| Crystal | Space group | System | Theory | Calculated largest energy gap near the Fermi level [eV] | Calculated electronic gap between occupied and empty levels [eV] |
|---|---|---|---|---|---|
| Bi2S3O12 | C2/c | As substituting for O (site 1 of 6), 1 in 24 | vdW-DF-cx | 1.586 | 1.049 |